DFT results

In5GaAs2Sb4 (P1) | HSE06 | computed E_LUMO − E_HOMO: 0.000 eV
ZnInAsTe (R3m), (11-20) surface, 6.4 Å film | r2SCAN | surface energy γ: 0.5 J m⁻²
Ag2Se4W, tantalum-on-tungsten substitution in a sheet, 1 in 4 | HSE06 | electron work function: 5.8 eV
monoclinic BiMoTi4 (C2/m), (010) slab, 5.1 Å film | r2SCAN+SOC (remark: doubtful: it includes the strain energy of another functional's geometry) | surface energy γ: 1.9 J m⁻²
trigonal AlF6LiRb2 (P-3m1), silicon-on-aluminum substitution, 1 in 6 | PBEsol (remark: doubtful) | total magnetic moment per cell: 0.101 μ_B | maximum local spin moment: 0.002 μ_B
triclinic Hg2MgSTe2 (P1) | PET-OMat-S+D3(BJ) (machine-learned potential) | bulk elastic modulus: 43 GPa
W5Ta3Mo (Imm2) | r2SCAN | mean bond length at the Ta site for 8-fold coordination: 2.797 Å
Ni3Fe (P4/nmm), (100) surface, 3.7 Å film | r2SCAN | surface energy γ: 2.5 J m⁻²
MgIn2GeO6 (R3) | HSE06 | lattice parameter along the a axis: 5.238 Å | c-axis lattice parameter: 13.86 Å
monoclinic La5NO2Se4 (C2/m) | SevenNet-0 (machine-learned potential) | bulk elastic modulus: 64 GPa
AuGaTe2 (P1), neutral Au-on-Ga antisite (next to 1 Au and 4 Te), 32-atom cell, from the pure elements | rVV10 | ΔEf: 1.1 eV
monoclinic Hg2Te5Zn3 (Cm), indium-on-mercury substitution (site 1 of 2), 1 in 6 | HSE06 | computed widest gap in the density of states around EF: 1.019 eV | computed E_LUMO − E_HOMO: 0.000 eV